Calculated properties

| Formula | Space group | Case | Functional | Result |
|---|---|---|---|---|
| monoclinic Ca2BiScO6 | P2_1/c | temperature: 300, mass of: Ca, mass: 87.6 | Boltzmann equation in r2SCAN, with Ca's mass set to 87.6 | orientation-averaged phonon thermal conductivity at room temperature from the Boltzmann transport equation using r²SCAN and a modified mass for one element 3.67 W/m-K; phonon thermal conductivity κph in the highest-κ direction at room temperature, from the Boltzmann equation with r2SCAN and a modified mass for one element 3.99 W/m-K; lowest directional κL at room temperature (r2SCAN, phonon BTE, mass of one element altered) 3.43 W/m-K; ratio of maximum to minimum directional lattice thermal conductivity at room temperature from the Boltzmann transport equation with r2SCAN and an altered atomic mass for one element 1.16; κ_lat (avg., isotopically pure, 300 K, r2SCAN-BTE, mass of one element modified) 3.68 W/m-K; mean phonon Γ/ω at room temperature (r2SCAN BTE, atomic mass of one species altered) 2.96 % |
| clinopyroxene SrMnGe2O6 | - | - | r2SCAN+U | lowest optic-mode frequency ω_opt,min 68 1/cm |
| cubic Cs2HgAsI6 | Fm-3m | - | r2SCAN+rVV10 | magnetic moment 0.0 μB/atom |
| orthorhombic Ta6AlC4 | Cmcm | - | DFT (r2SCAN) | lowest principal value of ρe-ph at room temperature from the r2SCAN functional 69.37 micro-ohm cm |